| formula | space group | system | theory | remark | result |
|---|---|---|---|---|---|
| 4H-SiC | P63mc | Fe on Si's site, 4H polytype, charge +2, spin 1, on the hexagonal site of Si, about C3v symmetry, nucleus: C with 4 Si at 1.87 to 1.90 Å, 3.61 Å from the atom with the most spin, mean of 9 alike | r²SCAN on HSE06 geometries | may be spin-contaminated; in a test radical the isotropic part was over 25% off the all-electron value | isotropic ¹³C hyperfine coupling a 0.66 MHz; axial ¹³C hyperfine coupling b (A∥ = a + 2b) 0.60 MHz |
| diamond (C) | - | point defect Mg$_\text{C}$, charge 0, spin 1, about C3v symmetry, nucleus: C with 4 C at 1.49 to 1.56 Å, 1.49 Å from the atom with the most spin, mean of 6 alike | DD-PBE0 on HSE06 geometries | - | isotropic ¹³C hyperfine coupling a -6.63 MHz; axial ¹³C hyperfine coupling b (A∥ = a + 2b) 1.20 MHz; net spin on the atom (in its Voronoi cell) 0.009 electrons |